| Compound | Symmetry | Case | Theory | Formation energy [eV] |
|---|---|---|---|---|
| Zn2MgO3 | #4 | neutral zinc-site vacancy (V(Zn)) (site 1 of 2), relative to the pure elements, supercell of 24 atoms | PBE | 5.6 |
| GeSe2 | #122 | neutral selenium-site vacancy (V(Se)), 24-atom simulation cell, Ge-rich chemical potentials | MACE-MPA-0 (machine-learned potential) | 0.8 |